Simulation summary

compound; space group; theory; average volume per atom [A^3/atom]
Zn₂Ni₃O₈; #166; r²SCAN+U; 10